At the transition-state theory on r2SCAN+rVV10 level, one Ar atom in non-crystalline Al₂O₃ (at one cell's limiting aperture, a ring window of 5 Al and 5 O atoms, centered 1.87 Å from the closest atom of the undeformed glass, nearest contact Ar–O 2.41 Å) (remark: not checked against measurements; a learned potential made the glass; bonds of the glass change; uncertain by an order of magnitude or more; a real film may be far more permeable) shows a common logarithm of that cell's permeation coefficient in mol/(m s Pa) for a dilute gas at 25 °C of -100.9, a common logarithm of that cell's permeation coefficient in mol/(m s Pa) for a dilute gas at 200 °C of -68.7 and a common logarithm of that cell's permeation coefficient in mol/(m s Pa) for a dilute gas at 400 °C of -52.5.

According to transition-state theory on r2SCAN+rVV10, one HF molecule in amorphous SiO₂ network averaging 1/6 OH group per Si atom (model stoichiometry Si₃₆O₇₅H₆) (at one cell's limiting aperture, a ring window of 9 Si and 9 O atoms, centered 2.63 Å from the closest atom of the undeformed glass, nearest contact H–O 1.72 Å) (remark: not checked against measurements; the glass is a bond-switching model; a lower path may be missing; uncertain by an order of magnitude or more; a real film may be far more permeable) has a common logarithm of that cell's permeation coefficient in mol/(m s Pa) for a dilute gas at 200 °C of -12.1 and a common logarithm of that cell's permeation coefficient in mol/(m s Pa) for a dilute gas at 400 °C of -12.8.